## BaIrNi₂ [R3̄m, no. 166]
r2SCAN with spin–orbit coupling results
magnetocrystalline anisotropy coefficient: -2.47 MJ/m³
MAE: -0.43 meV per magnetic atom

## a-Sb₀.₃₇Se₀.₂₈S₀.₃₅
r2SCAN with HSE06's shift results
theoretical optical gap E_opt from Tauc extrapolation: 1.736 eV
RI at 1550 nm: 2.863

## O₄PdTi [I4₁md, no. 109], Nb-on-Ti substitution, in equilibrium with the phases into which the crystal would decompose
r2SCAN with HSE06 band edges results
remark: further charges may be stable
formation energy for E_F in the middle of the band gap: -0.22 eV

## MgO₉Os₂Sr₃ [P3̄m1, no. 164]
r2SCAN with spin–orbit coupling results
magnetocrystalline anisotropy coefficient: 0.91 MJ/m³
MAE: 0.53 meV per magnetic atom

## AuO₂Rb₅ [Cmcm, no. 63]
r2SCAN+rVV10 results
principal EFG component V_zz at the Au site: 0.99 ×10²¹ V/m²
electric field gradient asymmetry η at the gold nucleus: 0.12
Au quadrupolar coupling magnitude: 13.0 MHz
highest zero-field quadrupole resonance frequency of the Au nuclei: 6.53 MHz

## V3Cr2Au [P4/mmm]
r2SCAN with spin–orbit coupling results
orbital magnetic moment of chromium with spins along c: -0.008 Bohr magnetons
orbital magnetic moment of chromium with spins along the a axis: -0.008 Bohr magnetons

## RhPt5 [Cmmm]
r2SCAN with spin–orbit coupling results
magnetocrystalline anisotropy coefficient: 1.04 MJ/m³
MAE: 0.59 meV per magnetic atom
anisotropy field: 6.7 T

## Ca₂O₈Pt₃ [R3̄m, no. 166], Cl-on-O substitution, site 6c at 0 0 0.1
r2SCAN with HSE06 band edges results
remark: further charges may be stable
zero-phonon transition energy for electron capture by the q = +1 defect: 1.77 eV
E_rel (e⁻ capture at q = +1): 0.76 eV
⟨ħω⟩ (e⁻ capture, initial q = +1): 35 meV
lower-bound estimate of the Huang–Rhys parameter S for electron trapping in charge state +1: 21.6
classical electron capture barrier ΔE_b (initial charge +1): 0.34 eV
free-to-bound emission peak (radiative electron capture, initial q = +1): 1.01 eV

## Ir₃Pt₂Rh₂ [Cmmm, no. 65]
r2SCAN results
principal EFG component V_zz at the Pt site: 2.07 ×10²¹ V/m²
electric field gradient asymmetry η at the platinum nucleus: 0.60

## monoclinic O₂Zr [P2₁/c, no. 14], Ga-on-Zr substitution paired with a Ga-on-Zr substitution
HSE06 results
metastable acceptor level (-1/0) above E_v: 2.12 eV
metastable acceptor level (-1/0) below E_c: 3.16 eV
metastable double acceptor level (-2/-1) above E_v: 1.08 eV
metastable double acceptor level (-2/-1) below E_c: 4.21 eV

## Cl₈Fe₂SrTl [C2/m, no. 12]
HSE06 results
highest Fe on-site moment magnitude within atom-centered spheres: 4.06 Bohr magnetons
highest Cl on-site moment magnitude within atom-centered spheres: 0.20 Bohr magnetons

## AsRuV [Pnma, no. 62]
r2SCAN with spin–orbit coupling results
magnetocrystalline anisotropy coefficient: 0.22 MJ/m³
MAE: 0.061 meV per magnetic atom

## ZrNi12 [I4/mmm]
r2SCAN with spin–orbit coupling results
magnetocrystalline anisotropy coefficient: -0.94 MJ/m³
MAE: -0.073 meV per magnetic atom

## ordered BeTe₀.₅Se₀.₅ [P4̄m2, no. 115]
r2SCAN results
remark: signs depend on the cell's orientation
purely electronic Pockels coefficient r51: -0.51 pm/V
purely electronic Pockels coefficient r13: -0.51 pm/V

## MoS₆W₂ [P3m1, no. 156], electrons
HSE06 with spin–orbit coupling results
(PF/τ)_max (300 K, abs(S) ≥ 100 μV/K): 5.7 ×10¹⁰ W/(m K² s)
(PF/τ)_max (600 K, abs(S) ≥ 100 μV/K): 30 ×10¹⁰ W/(m K² s)

## Pca21 ZrO2(100) on Fd-3m Gd2Ti2O7(100)
r2SCAN+rVV10 results
interface dipole (ID): 2.19 eV

## NbOF3 [Cmcm]
r2SCAN+rVV10 results
rms vibrational amplitude of niobium along a single axis at T = 298 K: 0.075 angstrom
rms vibrational amplitude of oxygen along a single axis at T = 298 K: 0.100 angstrom
rms vibrational amplitude of fluorine along a single axis at T = 298 K: 0.125 angstrom

## Ca₃Ga₂Pt₂ [Pbcm, no. 57]
r2SCAN results
principal EFG component V_zz at the Pt site: 31.5 ×10²¹ V/m²
electric field gradient asymmetry η at the platinum nucleus: 0.60

## CrInS₃ [Cmc2₁, no. 36]
r2SCAN+rVV10 results
T_ord (mean field): 175 K

## Al₇Au₃Lu [R3̄c, no. 167]
r2SCAN results
principal EFG component V_zz at the Au site: -6.01 ×10²¹ V/m²
electric field gradient asymmetry η at the gold nucleus: 0.78

## BrCuO₂Sr₂ [R3̄m, no. 166], Ce-on-Sr substitution, in the growth that favours it most
r2SCAN with HSE06 band edges results
ΔE_f(q = +2) with the Fermi energy at the VBM: -0.62 eV
ΔE_f(q = +1) with the Fermi energy at the VBM: 0.39 eV

## Co₂NNiZn [P4/mmm, no. 123]
r2SCAN with spin–orbit coupling results
orbital magnetic moment of cobalt with spins along c: 0.023 Bohr magnetons
orbital magnetic moment of nickel with spins along the a axis: -0.005 Bohr magnetons

## cubic PbTe(100) deposited on tetragonal Li₂CN₂(101)
r2SCAN+rVV10 with HSE06 band edges results
remark: this method missed its lab check
conduction-band edge of the film above that of the substrate: -3.51 eV

## ZrNb(PO4)3 [R3c], at 300 K
r2SCAN results
percentage contribution of four-phonon processes to the scattering of heat-carrying phonons: 17
wave-like tunneling share of κ_L in percent: 41